First-principles data

## NaPZn [No. 129]
r²SCAN results
computed band gap: 1.21 eV

## ordered MoSe0.5Te1.5 [No. 156], uniaxially strained by -3% along [0001]
rev-vdW-DF2 results
energy relative to the unstrained cell: 4.041 meV/atom
uniaxial stress, positive in tension: -1.820 GPa